Computed values

With PET-OMAD-S (machine-learned potential), we obtain for Mg3Zn2O5 (R-3m) (+0.8% biaxial strain in the (0001) plane) a strain energy E_s of 1.396 meV/atom and a half-trace of the in-plane stress tensor (compression negative) of 2.887 GPa. Calculations on Al3P2As (Imm2, #44) (+1.6% (001) biaxial strain) with r2SCAN yield a strain energy E_s of 4.377 meV/atom and a half-trace of the in-plane stress tensor (compression negative) of 2.032 GPa. Calculations on ZrGeO4 (Cmmm) (-2.25% uniaxial strain along [100]) with PBEsol yield a strain energy E_s of 6.083 meV/atom and a uniaxial normal stress (compression negative) of -7.677 GPa. Calculations on NaH3N3C3O3Cl (R3m) (-2.25% biaxial strain in the (0001) plane) with PBEsol yield a strain energy E_s of 2.702 meV/atom and a half-trace of the in-plane stress tensor (compression negative) of -1.427 GPa. Calculations on Cs2PdH4 (P4_2/mnm, #136) (+3.6% strain along [001], no Poisson relaxation) with PBEsol yield a strain energy E_s of 1.638 meV/atom and a uniaxial normal stress (compression negative) of 0.616 GPa. With PBEsol, we obtain for HgZn4SSe4 (R3m) (-0.5% biaxial strain in the (10-10) plane) a strain energy E_s of 0.386 meV/atom and a half-trace of the in-plane stress tensor (compression negative) of -0.541 GPa. With r2SCAN+D4, we obtain for 6H-carborundum (+0.5% (10-10) biaxial strain) a strain energy E_s of 0.923 meV/atom and a half-trace of the in-plane stress tensor (compression negative) of 2.858 GPa. With optPBE-vdW, we obtain for potassium aurate(III) (Cmcm, #63) (+1.5% (001) biaxial strain) a strain energy E_s of 1.333 meV/atom and a half-trace of the in-plane stress tensor (compression negative) of 0.940 GPa. Calculations on Sc2GaN3 (Immm, #71) (-1.2% (001) biaxial strain) with SG4 yield a strain energy E_s of 4.792 meV/atom and a half-trace of the in-plane stress tensor (compression negative) of -5.865 GPa. Calculations on TiMnRhGe (F-43m, #216) (+0.8% (001) biaxial strain) with r2SCAN yield a strain energy E_s of 2.119 meV/atom and a half-trace of the in-plane stress tensor (compression negative) of 3.208 GPa. Calculations on MgHgZnSe3 (P3m1, #156) (-2% (11-20) biaxial strain) with PBEsol yield a strain energy E_s of 5.218 meV/atom and a half-trace of the in-plane stress tensor (compression negative) of -1.605 GPa. With LDA, we obtain for GaAl3N3P (Cm, #8) (-1.5% (010) biaxial strain) a strain energy E_s of 4.791 meV/atom and a half-trace of the in-plane stress tensor (compression negative) of -4.330 GPa. Calculations on Ga2Al2N3P (Cmm2, #35) (+1.5% (001) biaxial strain) with MS0 yield a strain energy E_s of 4.465 meV/atom and a half-trace of the in-plane stress tensor (compression negative) of 3.741 GPa. Calculations on CsZn2BO3Cl2 (R32) (-1% biaxial strain in the (0001) plane) with PBEsol yield a strain energy E_s of 1.386 meV/atom and a half-trace of the in-plane stress tensor (compression negative) of -0.977 GPa. Calculations on A15 wolfram (+1.2% (110) biaxial strain) with GFN1-xTB (tight binding) yield a strain energy E_s of 5.904 meV/atom and a half-trace of the in-plane stress tensor (compression negative) of 4.084 GPa. Calculations on zircon-type ZrSiO4 (biaxially strained by +4.5% in the (110) plane, cell otherwise fixed) with SevenNet-l3i5 (machine-learned potential) yield a strain energy E_s of 63.80 meV/atom and a half-trace of the in-plane stress tensor (compression negative) of 18.38 GPa. With PET-MAD-S 1.6 (machine-learned potential), we obtain for strontium orthogermanate (I4/mmm, #139) (biaxially strained by +2% in the (001) plane, cell otherwise fixed) a strain energy E_s of 8.521 meV/atom and a half-trace of the in-plane stress tensor (compression negative) of 4.973 GPa. With PET-OMAD-S (machine-learned potential), we obtain for L12 Pd3Sn (+1.5% (111) biaxial strain) a strain energy E_s of 5.685 meV/atom and a half-trace of the in-plane stress tensor (compression negative) of 3.689 GPa. With r2SCAN, we obtain for indium sesquioxide (C2/m, #12) (-1.5% [100] uniaxial strain) a strain energy E_s of 0.958 meV/atom and a uniaxial normal stress (compression negative) of -1.657 GPa. Calculations on Al2BAs3 (Imm2, #44) (-0.5% (100) biaxial strain) with PBEsol+D3 yield a strain energy E_s of 0.696 meV/atom and a half-trace of the in-plane stress tensor (compression negative) of -1.087 GPa. Calculations on cadmium diarsenide (I4_122, #98) (biaxially strained by -4.5% in the (110) plane, cell otherwise fixed) with r2SCAN yield a strain energy E_s of 44.05 meV/atom and a half-trace of the in-plane stress tensor (compression negative) of -6.920 GPa. With LDA, we obtain for RbLi2BiBr3Cl3 (P1) (-0.5% biaxial strain in the (100) plane) a strain energy E_s of 0.123 meV/atom and a half-trace of the in-plane stress tensor (compression negative) of -0.141 GPa. With MACE-MPA-0 (machine-learned potential), we obtain for CsK4CuO2Se (P4/mmm, #123) (+1.5% strain along [001], no Poisson relaxation) a strain energy E_s of 1.070 meV/atom and a uniaxial normal stress (compression negative) of 0.737 GPa. With r2SCAN, we obtain for ordered Mg0.75Zn0.25O (P-6m2, #187) (+3% strain along [11-20], no Poisson relaxation) a strain energy E_s of 5.670 meV/atom and a uniaxial normal stress (compression negative) of 5.601 GPa.